Computed values

Crystal  Symmetry  Functional  Result
Al6AuLa2Ge4  R-3m  DFT-r2SCAN  interband ε2 (0.5 eV) 13; interband ε2 (0.75 eV) 21; interband ε2 (1 eV) 16; interband ε2 (1.25 eV) 11; interband ε2 (1.5 eV) 12; interband ε2 (2 eV) 18
CuZr2Sc  Immm  DFT-r2SCAN  interband ε2 (0.5 eV) 45; interband ε2 (0.75 eV) 43; interband ε2 (1 eV) 39; interband ε2 (1.25 eV) 35; interband ε2 (1.5 eV) 29; interband ε2 (2 eV) 19
La5RuTe2  Pbam  r²SCAN+rVV10  interband ε2 (3 eV) 9.7; interband ε2 (5 eV) 9.2
TiS5  Cmcm  r²SCAN+rVV10  interband ε2 (3 eV) 8.3; interband ε2 (5 eV) 9.1